## cubic In2O3, substitutional Y on the In site (Y_{In}), charge +1, spin 1/2, on the In site with 6 O at a mean 2.19 Å, about C2 symmetry, nucleus: In with 6 O at 2.16 to 2.24 Å, 2.24 Å from the atom with the most spin, mean of 2 alike
DD-PBE0 on HSE06 geometries results
¹¹⁵In nuclear quadrupole coupling constant: 153 MHz
N↑ − N↓ in the atom's Voronoi cell: -0.004 electrons